Simulation summary

diamond cubic silicon, Cu_Si, charge 0, spin 1/2, about Cs symmetry, nucleus: Si with 4 Si at 2.36 to 2.37 Å, 3.87 Å from the atom with the most spin, mean of 2 alike | DD-PBE0 on HSE06 geometries (remark: not the lowest state that a search found; not HSE06's ground state; may be spin-contaminated; sensitive to the k-mesh; the isotropic part lacks core polarization) | isotropic ²⁹Si hyperfine coupling a: -8.99 MHz | axial ²⁹Si hyperfine coupling b (A∥ = a + 2b): -2.84 MHz
quartz (silicon dioxide) (space group P3221), Ga_Si-N_O pair, charge +1, spin 1/2, about C1 symmetry, nucleus: Si with 3 O at 1.59 to 1.63 Å and 1 N at 1.82 Å, 1.82 Å from the atom with the most spin | hybrid DFT (HSE06) (remark: the isotropic part lacks core polarization) | isotropic ²⁹Si hyperfine coupling a: 17.9 MHz | axial ²⁹Si hyperfine coupling b (A∥ = a + 2b): -1.16 MHz
4H-silicon carbide, B_C-O_i pair, 4H polytype, charge 0, spin 1/2, on the hexagonal site of C, about Cs symmetry, nucleus: Si with 3 C at 1.87 to 1.89 Å and 1 B at 1.89 Å, 1.89 Å from the atom with the most spin, mean of 2 alike | hybrid DFT (HSE06) (remark: this charge is never the stable one; the isotropic part lacks core polarization) | isotropic ²⁹Si hyperfine coupling a: 19.8 MHz | axial ²⁹Si hyperfine coupling b (A∥ = a + 2b): 1.13 MHz
β-silicon nitride, B_Si-H_i pair, charge -1, spin 1/2, about C1 symmetry, nucleus: Si with 4 N at 1.73 to 1.76 Å, 2.57 Å from the atom with the most spin | r2SCAN on HSE06 geometries (remark: this charge is never the stable one; the isotropic part lacks core polarization) | isotropic ²⁹Si hyperfine coupling a: -3.86 MHz | axial ²⁹Si hyperfine coupling b (A∥ = a + 2b): -0.41 MHz